- reaction of Rh(CH$_{2}$CHCH$_{2}$)$_{3}$(g) with 29/3 O$_{2}$(g) to give Rh(s), 9 CO$_{2}$(g), 37/6 H$_{2}$(g) and 4/3 H$_{2}$O(g): ωB97M(2) with measured sublimation enthalpies (remark: the same calculation in ωB97M-V missed its lab check) enthalpy change of the reaction at 298 K -41.62 eV
- net deposition reaction TiI₄ (g) + 4 SiH₃N(CH₃)₂ (g) -> TiSi₂ (s) + 4 CH₃NCH₂ (g) + 2 SiI₂ (g) + 8 H₂ (g): ωB97M(2) with measured sublimation enthalpies and rev-vdW-DF2's formation energy of the solid (remark: the same calculation in ωB97M-V missed its lab check) enthalpy change of the reaction at 298 K 8.07 eV
- net deposition reaction Mo(CO)₆ (g) + 2⁄3 Si₃H₈ (g) -> MoSi₂ (s) + 6 CO (g) + 8⁄3 H₂ (g): ωB97M(2) with measured sublimation enthalpies and rev-vdW-DF2's formation energy of the solid (remark: the same calculation in ωB97M-V missed its lab check) enthalpy change of the reaction at 298 K 1.03 eV
- reaction Ru(acac)3(g) + 3 chd(g) → Ru(s) + 9/2 cyclo[CH2CH2CH2CH2CHCH](g) + 6 CO(g), acac: acetylacetonate, chd: 1,3-cyclohexadiene: ωB97M(2) with measured sublimation enthalpies (remark: the same calculation in ωB97M-V missed its lab check) enthalpy change of the reaction at 298 K 0.54 eV
- reaction 1/2 [IrCl3]2(g) + 1/2 SiH3N(CH3)2(g) → Ir(s) + 1/2 SiHCl3(g) + 1/2 CH3NCH2(g) + 3/2 HCl(g): ωB97M-V with measured sublimation enthalpies (remark: this method missed its lab check) enthalpy change of the reaction at 298 K -3.01 eV
- reaction MoCl4(g) + 2 chd(g) → Mo(s) + 2 C6H6(g) + 4 HCl(g), chd: 1,3-cyclohexadiene: ωB97M(2) with measured sublimation enthalpies (remark: the same calculation in ωB97M-V missed its lab check) enthalpy change of the reaction at 298 K -0.86 eV
- the reaction Co(tmeda)Cl2(g) + 16/3 SiH2I2(g) → CoSi2(s) + tmeda(g) + 8/3 SiI4(g) + 2/3 SiHCl3(g) + 5 H2(g), tmeda: tetramethylethylenediamine: ωB97M(2) with measured sublimation enthalpies and rev-vdW-DF2's formation energy of the solid (remark: the same calculation in ωB97M-V missed its lab check) enthalpy change of the reaction at 298 K -1.77 eV
- reaction 5 Al(C2H5)3(g) + TiI4(g) → TiAl(s) + 4 Al(C2H5)2I(g) + 7 C2H2(g) + 21/2 H2(g): ωB97M-V with measured sublimation enthalpies and rev-vdW-DF2's formation energy of the solid (remark: this method missed its lab check) enthalpy change of the reaction at 298 K 17.11 eV
- reaction Ni(PF$_{3}$)$_{4}$(gas) + 2 SiH$_{2}$Cl$_{2}$(gas) ⟶ NiSi$_{2}$(solid) + 4 PF$_{3}$(gas) + 4 HCl(gas): ωB97M(2) with measured sublimation enthalpies and rev-vdW-DF2's formation energy of the solid (remark: the same calculation in ωB97M-V missed its lab check) enthalpy change of the reaction at 298 K 5.45 eV
- reaction 2 Ni(tmeda)Cl2(g) + 8/7 SiH3CH3(g) → Ni2Si(s) + 2 tmeda(g) + 1/7 SiCl4(g) + 8/7 CH3(g) + 24/7 HCl(g), tmeda: tetramethylethylenediamine: ωB97M-V with measured sublimation enthalpies and rev-vdW-DF2's formation energy of the solid (remark: this method missed its lab check) enthalpy change of the reaction at 298 K 2.51 eV